crystal	symmetry	case	method	magnetization M [μB per atom]
RuRhCoAl	P3m1	(11-20) surface, 5.4 Å film	r2SCAN+rVV10	0.9
GdSI	Pmmn	sheet, 2 layers	rVV10	2.3
Co₂PtNi₂	-	(001) film, approximately 8 Å in thickness, {110}-oriented in the parent tetragonal frame, palladium in place of the outermost cobalt	HISS	1.0
dirubidium chromium tetrachloride(100) slab	I4/mmm	12.4 Å thick layer	r2SCAN	0.6